Calculated properties

monoclinic HfO2 in P2_1/c, N-H pair (N_i–H_i), net magnetization 0 μB (q = 0), 1 μB (q = -1) by HISS (remark: a lower electronic state was found; one charge is never the lowest (negative U); from an extrapolated curve; such barriers missed their lab check, and real ones can be far lower) -> height of the crossing point above the initial-state minimum in the configuration coordinate diagram, electron capture at q = 0 0.30 eV, Marcus-theory energy barrier to electron capture, initial charge 0 0.18 eV